{"compound": "NaInTe2(101)", "space_group": "No. 140", "system": "8.1 Å film", "method": "GGA-PBEsol", "nearest-neighbor distance averaged over all atoms [angstrom]": 2.874, "film thickness measured between the outermost atomic centers [angstrom]": 6.341, "shortest interatomic distance [angstrom]": 2.640}
{"compound": "cuprostibite (Cu2Sb)", "system": "(001) surface plane, 18.5 Å film", "method": "PBE+D3(BJ)", "remark": "doubtful", "density of states within about 0.2 eV of the Fermi energy [states/eV per atom]": 0.382}
{"compound": "CsTlTiF6", "space_group": "No. 156", "method": "GGA-PBEsol", "E_f [eV atom⁻¹]": -3.02}
{"compound": "L12 Pt3Fe", "space_group": "No. 221", "method": "BLYP", "remark": "doubtful", "density of states within about 0.4 eV of the Fermi energy [states/eV per atom]": 1.076, "degree of spin polarisation around EF [%]": -36.21}